Compound; Case; Method; Remark; Film thickness from the topmost atom of the uncoated substrate to the topmost atom of the monolayer, ignoring hydrogen [Å]
bare Mo(110) surface; ordered monolayer of the phosphonic acid C10H6F17O3P (R-PO(OH)2 → RPO3* + H2, R = 1H,1H,2H,2H-perfluorodecyl), areal density 3.58 nm⁻², 1-molecule supercell; rev-vdW-DF2; this kind of calculation missed its lab check; 15.7